Simulation summary

Calculations on the band of the Hf-Cl stretch of Cl bonded to Hf (2 modes per cell) at the reacting site after the step O-HfCl3* + H2Se → O-HfCl2(SeH)* + HCl (earlier: HfCl4 binds at O-H and loses Cl as HCl) on Q³ α-cristobalite SiO2(101) surface (4.9 SiOH nm⁻²) (A_cell = 1.6 nm²) with PBEsol (remark: the product may have lower forms) yield a mean bond length ⟨r⟩ of the stretching bonds of 2.342 Å.
With PBEsol, we obtain for the band of the Si-N stretch of NH2 bonded to Si (mixed with the motion of the slab's own bonds; 6 modes per cell) at the reacting site before the step N-H* + HfBr4 → N-HfBr3* + HBr on (0001)-oriented β-Si3N4 with 6.0 NH2 and 6.0 NH surface species per nm² (A_cell = 1.5 nm²) a mean bond length ⟨r⟩ of the stretching bonds of 1.732 Å.
Calculations on the band of the C-C stretch of CH3 bonded to C (mixed with the antisymmetric deformation of CH3 bonded to C; one mode per cell) at the reacting site after the step Pt(MeCp)Me3 → Pt(MeCp)Me2* + Me* on adsorbate-free Ir(111) (A_cell = 1.0 nm²) with PBEsol (remark: other bonds also changed, which the equation doesn't show; the product may have lower forms) yield a mean bond length ⟨r⟩ of the stretching bonds of 1.466 Å.
With rev-vdW-DF2, we obtain for the band of the antisymmetric Hf-O stretch of O bonded to three Hf (mixed with the skeletal bend at Hf bonded to seven O; one mode per cell) at the reacting site before the step HfCl3* → HfCl2* + Cl* (earlier: HfCl4 dissociates at its bond to Cl) on bare monoclinic HfO2(-111) (1.3 nm² cell) a mean bond length ⟨r⟩ of the stretching bonds of 1.961 Å.
Calculations on the band of the Si-H stretch of SiH bonded to Ge and two Si (one mode per cell) at the reacting site before the step Br* + H* → HBr(g) (at two bonded surface atoms (Ge-Br and Ge-H)) on otherwise H-covered Si(110) (1.3 nm² cell) with PBEsol yield a mean bond length ⟨r⟩ of the stretching bonds of 1.506 Å.
With rev-vdW-DF2, we obtain for the band of the C-C stretch of CH3 bonded to C (mixed with the rock of CH3 bonded to C; the highest in wavenumber of 4 such; 2 modes per cell) at the reacting site after the step SiH3(NiPr2) → SiH3* + NiPr2* on bare Ru(0001) (1.0 nm² cell) (remark: the product may have lower forms) a mean bond length ⟨r⟩ of the stretching bonds of 1.534 Å.
With rev-vdW-DF2, we obtain for the band of the antisymmetric C-H stretch of CH3 bonded to N (2 modes per cell) at the reacting site before the step NMe2* → MeN=CH2* + H* (earlier: NMe2 is adsorbed alone) on adsorbate-free Mo(110) (A_cell = 1.1 nm²) a mean bond length ⟨r⟩ of the stretching bonds of 1.107 Å.
Calculations on the band of the antisymmetric W-F stretch of F bonded to W (one mode per cell) at the reacting site after the step O-H* + WF6 → O-WF5* + HF on amorphous InGaZnO4 with 6.9 OH per nm² (1.2 nm² cell) with r²SCAN+rVV10 (remark: one small patch, and a learned potential made the glass; the product may have lower forms) yield a mean bond length ⟨r⟩ of the stretching bonds of 1.908 Å, a Cartesian interatomic force constant along the bond of 17.4 eV/Å² and a weight of the assigned motion in the band of 75 %.
With PBEsol, we obtain for the band of the Ge-Si stretch of SiH2 bonded to C and Ge (one mode per cell) at the reacting site after the step SiH3CH3(g) → SiH2CH3* + H* (at the two atoms of one dimer (bare Ge and bare Ge)) on clean Ge(001)-2×1 (2.6 nm² cell) (remark: the product may have lower forms) a mean bond length ⟨r⟩ of the stretching bonds of 2.384 Å.
Calculations on the band of the O-H stretch of OH bonded to Al (one mode per cell) at the reacting site after the step O-H* + HfCl4 → O-HfCl3* + HCl on saturated AlN(10-10) with one Al–OH bond per topmost Al and one N–H bond per topmost N (A_cell = 0.9 nm²) with rev-vdW-DF2 (remark: the product may have lower forms) yield a mean bond length ⟨r⟩ of the stretching bonds of 0.971 Å.